* ZnCuPt2 (space group Fm-3m, cubic): r²SCAN heat of formation -0.41 eV per atom